Computed values

compound & symmetry & case & theory & remark & E$_{f}$ [eV] \\
\hline
Al$_{5}$PdY$_{3}$ & P31m & neutral antisite Y on the Al sublattice (9-fold site), 27 atoms per supercell, pure elements as reference & PET-OMat-S (machine-learned potential) & - & 2.91 \\
ZnCuRhLa & R3m & neutral Cu vacancy, 32 atoms per supercell, pure elements as reference & PBEsol & - & 0.53 \\
Bi$_{2}$PbPo$_{4}$ & R$\bar{3}$m & neutral antisite Pb on the Bi sublattice, 28 atoms per supercell, pure elements as reference & LDA & - & 0.01 \\
Mg8YAg4 & C2/m & neutral Ag vacancy, 26-atom cell, from the pure elements & HSE06 & doubtful: it includes the strain energy of another functional's geometry & 1.30 \\
Hg5ZnS6 & P3m1 & neutral S vacancy (site 2 of 6), 36-atom cell, from the pure elements & PBEsol & - & 1.41 \\
LaBaNO & Pca2$_{1}$ & neutral N self-interstitial, 32 atoms per supercell, pure elements as reference & r²SCAN & - & 0.41 \\
OsHfAs & P31m & neutral Hf vacancy, 27 atoms per supercell, pure elements as reference & AM05 & doubtful: it includes the strain energy of another functional's geometry & 1.88 \\
Ni6AlTe2 & Cm & neutral Te interstitial, 36-atom cell, from the pure elements & LDA & doubtful: it includes the strain energy of another functional's geometry & 2.14 \\
WTiK$_{2}$N$_{4}$ & I$\bar{4}$ & neutral Cu in an interstitial position, 40 atoms per supercell, pure elements as reference & HSE06 & doubtful: it includes the strain energy of another functional's geometry & 2.89 \\
TiVO3 & R32 & neutral Ti-on-V antisite, 40-atom cell, from the pure elements & TM & doubtful: it includes the strain energy of another functional's geometry & -1.14 \\
CrCsTe$_{2}$ & R3m & neutral Cr vacancy, 28 atoms per supercell, pure elements as reference & PBEsol & - & 1.87 \\
GST-427 (Ge$_{4}$Sb$_{2}$Te$_{7}$) & R$\bar{3}$m & neutral Te vacancy (site 2 of 4), 52 atoms per supercell, pure elements as reference & rVV10 & - & 1.46 \\
WCu4 & Pm & neutral Cu-on-W antisite (14-fold site), 30-atom cell, Cu-rich & PBEsol & - & 0.86 \\
InAu$_{2}$Ni & P4/mmm & neutral antisite In on the Ni sublattice, 32 atoms per supercell, pure elements as reference & HSE06 & doubtful: it includes the strain energy of another functional's geometry & 0.44 \\
K$_{3}$OBr & P4/mbm & neutral K vacancy (10-fold site), 30 atoms per supercell, pure elements as reference & PBEsol & - & 1.83 \\
SnNbK$_{2}$O$_{6}$ & Fm$\bar{3}$m & neutral Nb vacancy, 40 atoms per supercell, pure elements as reference & r²SCAN+rVV10 & - & 21.23 \\